Calculated properties

Al4Mo2Zr (space group No. 139), (101)-oriented surface / the study of adsorption in HSE06 (starting from r2SCAN's structures) / Cl adsorption energy (HSE06): -1.385 eV
Al (space group Fm-3m), (110) surface / the study of adsorption in HSE06 (starting from r2SCAN's structures) / Cl adsorption energy (HSE06): -1.671 eV
GaRh2Zr (space group No. 139), (112)-oriented surface / the study of adsorption in HSE06 (starting from r2SCAN's structures) / Cl adsorption energy (HSE06): -1.65 eV / E_ads of CO (HSE06): -1.59 eV / HSE06 adsorption energy of Cl relative to that of CO: -0.06 eV